First-principles data

Q: What does r²SCAN give for Co2NaS2 [P-3m1]?
A: The volume is 16.9 Å³ per atom.

Q: What does GGA-PBE give for Rh4FeLa [Cmmm]?
A: The energy of formation is -0.28 eV per atom.

Q: What does GGA-PBE give for AlFeNa2O4 [Pc]?
A: The net moment is 0.00 μB per atom.

Q: What does r²SCAN give for Nb2Fe3Ga [P63/mmc]?
A: The density is 8.43 g/cm³, the energy above competing phases is 3 meV/atom, the cohesive energy is 5.14 eV/atom and the states at Fermi level is 0.98 per eV per atom.